Computed values

When Pd on Sn's site in rutile SnO2 (P42/mnm) (charge +1, spin 1/2, about C2v symmetry, nucleus: Sn with 6 O at 2.06 to 2.13 Å, 4.84 Å from the atom with the most spin) is calculated with HSE, the Voronoi spin population of the atom is 0.000 electrons.

When P-3m1 HfS2 doped with 6.2×10^20 cm^-3 Nb on Hf sites (4.17% substitution) (bulk layered crystal, periodic array of neutral dopants, at the undoped r2SCAN+rVV10 lattice, site symmetry 2/m, no spin-orbit coupling) is calculated with LAK on r2SCAN+rVV10 geometries (remark: not checked against measurements; another form is close in energy, and other methods may prefer it), the theoretical mean position of the lowest impurity band in the majority spin channel within the gap above E_VBM is 0.75 eV, the theoretical bottom of the lowest in-gap impurity band (majority spin) above the VBM is 0.69 eV, the theoretical top of the lowest majority-spin impurity band in the gap above the valence band edge is 0.78 eV, the electron occupancy of the lowest spin-up (majority) impurity band in the gap is 100 %, the share on Nb of the lowest majority-spin impurity band in the gap is 62 % and the Nb-neighbor weight of the lowest impurity band in the majority-spin gap is 17 %.

We ran r2SCAN with a full core hole on the O atom (of those within 4 Å) whose 1s level changes most at an O vacancy (charge +2) in non-crystalline Ga-Zn oxide of metal composition Ga:Zn = 1:2 (remark: such values missed their lab check; a learned potential made the glass; most sites include a lasting rearrangement of the glass) and found that its defect-induced shift of the O K-edge XAS onset for the same atom (highest of 31 sites) is 0.87 eV, its SD (1σ) of the shift in O K-edge XANES onset energy over 31 sites is 0.47 eV, its shift in the O K-edge absorption threshold from that of the same atom with no defect, average of the 5 sites with bonds to 2 gallium and 1 zinc atoms is 0.09 eV, its shift in the O K-edge absorption threshold from that of the same atom with no defect, average of the 4 sites with bonds to 2 gallium and 2 zinc atoms is 0.10 eV, its shift in the O K-edge absorption threshold from that of the same atom with no defect, average of the 6 sites with bonds to 1 gallium and 2 zinc atoms is -0.48 eV and its shift in the O K-edge absorption threshold from that of the same atom with no defect, average of the 10 sites with bonds to 1 gallium and 3 zinc atoms is 0.02 eV.

We ran RPBE on rescaled r2SCAN geometries on decohesion at a (100) layer of chromium atoms substituting for molybdenum in molybdenum (Mo) (No. 229) (Γ_Cr = 2.52 nm⁻² (1 per 4 primitive 2D cells), cell charge q = 0, cleaved between atomic planes spaced by 1.58 Å) (remark: the same calculation in r2SCAN missed its lab check; may be of another magnetic state) and found that its segregation energy per Cr atom from the bulk to the relaxed fracture surface (negative for an embrittler) is -0.49 eV and its relative shift of the relaxed separation work from the pure-crystal value is -3.3 %.

When SiHCl3(ads) → SiCl3(ads) + H(ads) on Si-terminated tetragonal MoSi2(112), CO-precovered at 8.1 nm⁻² (A = 1.24 nm²) is calculated with harmonic transition-state theory on r2SCAN+rVV10//rev-vdW-DF2 (remark: the same calculation in rev-vdW-DF2 missed its lab check on clean surfaces' barriers; the layer has a lower arrangement that the search missed; the surface itself rearranges; counts from the reactant's rearranged layer; the top may be too high, as its layer is in a higher form than the reactant's; may include a further rebuilding of the surface; any barrier to entering the layer is left out; only an estimate, as no saddle converged; may be too fast, as any rise to the separated fragments isn't counted), the log₁₀ of the reaction probability per gas-surface collision at 300 °C, without blocking by the layer is -7.5.

We ran rev-vdW-DF2 on an ordered monolayer of the phosphonic acid C11H26NO3P (R-PO(OH)2 → RPO3H* + H*, R = 11-aminoundecyl, H* on a surface anion) on unfunctionalized AlN(10-10) (2.59 molecules/nm², 2 per cell) (remark: this kind of calculation missed its lab check; such tilts were far too large; protons moved, so the layer isn't quite the equation's product) and found that its average inclination of the tails to the substrate normal is 63 degrees.

When V_Si near the SiO2/Si0.5Ge0.5(001) interface (Si0.5Ge0.5 strain-relaxed) (4.9 Å from interface 2 toward the Si0.5Ge0.5 interior, site neighbours 2 Ge + 2 Si, Fermi level at the valence-band edge of Si0.5Ge0.5, relative to elemental Si) is calculated with HISS (remark: one site in one model; not checked against measurements), the formation energy (q = 0) is 3.43 eV.

We ran PBEsol (partly with r2SCAN force constants) + T-matrix and Boltzmann transport on an Er atom occupying an In lattice site in bixbyite indium sesquioxide (In site with C2 symmetry, charge state +2, free-carrier scattering neglected) (remark: the same calculation in r2SCAN missed its lab check on dopants that give free carriers; the defect's scattering is probably a little low) and found that its defect concentration at which κ_latt(300 K) is 10% below its defect-free value is 4.2e+19 cm⁻³ and its defect concentration at which κ_latt(300 K) is 50% below its defect-free value is 7.8e+20 cm⁻³.

When Si-site-doped SiGe (F-43m) with 3.7×10²⁰ V atoms per cm³ (1.56% of that sublattice) (ordered alloy phase, periodic dopants in the neutral charge state, undoped r2SCAN lattice vectors, spin-orbit effects omitted) is calculated with r²SCAN (remark: not checked against measurements), the total magnetic moment per dopant is 2.33 μB, the magnetic moment of the vanadium atom is 2.05 μB and the magnetic moment μNN on the neighbors of V is -0.14 μB.

We ran rev-vdW-DF2 on r2SCAN+rVV10 geometries on Nb adatom on free-standing 1L 1H-MoSe2 with one top-face Se atom exchanged for O (remark: the same calculation in r2SCAN+rVV10 missed its lab check; the highest hop lies on one face, not in the crossing) and found that its ETS − E_free atom for penetration through the sheet is -2.33 eV and its energy of the penetration transition state referenced to the adatom on the pristine sheet is 0.13 eV.

We ran r2SCAN+rVV10 on the band of the bend of OH bonded to two Zr (mixed with the rock of CH3 bonded to Si; the lower in wavenumber of 2 such; 3 modes per cell) at the reacting site after the step O-H* + SiMe3(NMe2) → O-SiMe3* + HNMe2 on hydroxylated (001)-oriented monoclinic ZrO2 surface with 7.5 × 10¹⁴ bridging OH/cm² (simulation cell of 1.1 nm²) (remark: not checked against measurements; the product may have lower forms; less sure, as it couples to atoms that were held) and found that its infrared intensity per cell for polarization perpendicular to the surface is 33 km/mol.

We ran HSE on P on Al's site in InAl3As4 (P-43m) (an ordered alloy) (remark: a charge may not be stable) and found that its E(−/2−) - E_VBM is 2.10 eV and its E_CBM - E(−/2−) is 0.05 eV.